HfPbLi2F8 [I-4], gap: HSE06, wavelength: 589, thickness: 500 by r2SCAN with spin-orbit coupling, by independent particles and with the shift to HSE06's gap, at 589 nm → refractive index at 589 nm, if that lies below the direct gap with spin-orbit coupling 1.634, birefringence at 589 nm, if that lies below the direct gap with spin-orbit coupling 0.013